compound; space group; functional; longest Co bond length in the first coordination shell [Å]
Ti3Co2Si3; Cmcm; r²SCAN; 2.334